{"compound": "LuNiGa", "space_group": "Pnma", "method": "DFT (r2SCAN)", "total magnetic moment per atom [μB/atom]": 0.0}
{"compound": "Ba₃U₂N₆", "space_group": "I4/mmm", "method": "DFT (r2SCAN)", "K0 [GPa]": 88}
{"compound": "CoTi2O5", "space_group": "Cmcm", "method": "r²SCAN+U+rVV10", "rigidity modulus [GPa]": 70, "E-modulus [GPa]": 187}
{"compound": "Pt₂Ge₃", "space_group": "Pnma", "system": "temperature: 1200", "method": "PET-MAD corrected by r²SCAN, by classical dynamics", "mean linear thermal expansion coefficient from 300 to 1200 K by molecular dynamics with a DFT-corrected potential [ppm/K]": 13.3}
{"compound": "σ-Ni₂P₂O₇(0 1 0) slab", "method": "r²SCAN+U", "IP [eV]": 7.5}
{"compound": "CoGaSn", "space_group": "F4̄3m", "system": "Ne interstitial", "method": "DFT (r2SCAN)", "binding energy for single-Ne insertion [eV]": -2.91, "partial atomic volume of a single added Ne atom [Å³]": 13.5, "change in total magnetic moment of the cell on adding one Ne atom [Bohr magnetons]": 0.00}
{"compound": "GeSeS", "space_group": "I2₁2₁2₁", "method": "G0W0 from r²SCAN", "computed G₀W₀ quasiparticle band gap [eV]": 3.16}
{"compound": "MgCdSe₂", "space_group": "P4̄m2", "method": "an optimally tuned hybrid (PBE-based)", "tuned fraction of short-range exact exchange [%]": 37.5, "quadratic spread of the Wannier function used to tune the functional [Å²]": 2.71}